vdW-DF3-opt1 gives the BiF₂Cl (001) surface (No. 63) (10.8 Å film) a computed minimum direct energy gap of 3.424 eV.
HISS gives the (100) surface of BaCaCdAs2 (Cmc21) (4.4 Å film) a computed minimum direct energy gap of 1.344 eV.
HSE06 gives the (110) surface of half-Heusler TiRhSb (F-43m) (8.6 Å film) a computed minimum direct energy gap of 0.725 eV.
HISS predicts that the SnZrBr₆ (11-20) surface (No. 148) (10.2 Å film) has a computed minimum direct energy gap of 3.219 eV.